Sr6La2Al5Ta3O24 (space group R-3m)
functional: DFT-r2SCAN
remark: has imaginary modes; without LO-TO splitting
top zone-centre optical mode: 879 cm⁻¹

FeV3O8 (space group Cm)
functional: r²SCAN+U and HSE06
remark: signs depend on the cell's orientation
piezoelectric matrix element d11 (strain-charge form): -2.2 pC/N
piezoelectric matrix element d12 (strain-charge form): 0.7 pC/N
piezoelectric matrix element d13 (strain-charge form): -1.0 pC/N
piezoelectric matrix element d15 (strain-charge form): -3.1 pC/N
piezoelectric matrix element d24 (strain-charge form): 2.9 pC/N
piezoelectric matrix element d26 (strain-charge form): 3.9 pC/N